{"compound": "HfSnS4", "space_group": "P2/m", "system": "two-dimensional structure, 1 ML", "method": "r2SCAN+D3(BJ)", "average nearest-neighbor distance [Å]": 2.543, "geometric thickness (center to center of the outermost atoms) [Å]": 2.905, "lattice parameter a [Å]": 3.633, "b-axis lattice constant [Å]": 6.364}
{"compound": "VWSi4(110) surface", "space_group": "C2/m", "system": "film thickness 11.7 Å", "method": "LDA", "DOS within ~0.2 eV of E_F [states/eV per atom]": 0.499}
{"compound": "t-hafnia(100) surface", "system": "film thickness 7.2 Å", "method": "MACE-MPA-0 (machine-learned potential)", "specific surface energy [J m⁻²]": 0.97}
{"compound": "W2MoGe3Si3(010) surface", "space_group": "Cm", "system": "film thickness 9.3 Å", "method": "PET-MAD-S 1.6 (machine-learned potential)", "specific surface energy [J m⁻²]": 1.80}
{"compound": "LiNbO3-type manganese metastannate", "method": "PBEsol", "remark": "not the ground state", "magnetic moment per atom [Bohr magnetons per atom]": 0.99}
{"compound": "In3Al3Sb2PAs3", "space_group": "P31m", "method": "PBEsol", "volume per atom [A^3/atom]": 26.9}
{"compound": "yttrium nickel borocarbide", "space_group": "I4/mmm", "system": "point defect Cu(Ni), 25% Cu doping", "method": "PBEsol", "lattice parameter a [Å]": 3.504, "length of lattice vector c [Å]": 10.48, "average bond length at the dopant site (4 nearest neighbors) [Å]": 2.141, "per-atom volume change ΔV/V_0 [%]": 1.626}
{"compound": "Cs2CrFeCl6", "space_group": "C2/m", "method": "LDA+U", "magnetic moment per atom [Bohr magnetons per atom]": 0.80}
{"compound": "ditantalum silicide", "space_group": "I4/mcm", "method": "PBE", "lattice parameter a [Å]": 6.193, "length of lattice vector c [Å]": 5.085, "expt.": "a = 6.157, c = 5.039 Å (Al2Cu type, tetragonal)"}
{"compound": "cristobalite-like boron phosphate", "system": "point defect Sn(P), 1 out of 5", "method": "PW91", "remark": "doubtful: it includes the strain energy of another functional's geometry", "substitution energy [eV]": 5.73}
{"compound": "low-temperature trilithium arsenate", "method": "PBEsol", "direction-averaged optical dielectric constant": 2.848, "long-wavelength index of refraction (isotropic average)": 1.688}
{"compound": "RhCuAl2", "space_group": "P4/mmm", "method": "LDA", "DOS within ~0.2 eV of E_F [states/eV per atom]": 0.296, "mean Fermi velocity ⟨v_F⟩ [10⁵ m/s]": 7.190}
{"compound": "GeSiO4", "space_group": "C2/m", "method": "PBEsol", "shortest interatomic contact [Å]": 1.765}
{"compound": "CdGeBr6", "space_group": "R3", "system": "two-dimensional structure, 3-layer stack", "method": "HSE06@PBE", "remark": "doubtful", "E_vac − E_VBM [eV]": 7.68}
{"compound": "ZrSnS4(110) surface", "space_group": "Imma", "system": "film thickness 10.2 Å", "method": "TPSS", "CBM depth below vacuum [eV]": 4.89}
{"compound": "zinc-blende AlP", "space_group": "F-43m", "method": "PBEsol", "computed band gap [eV]": 1.45, "expt.": "band gap = 2.45 eV (300 K)"}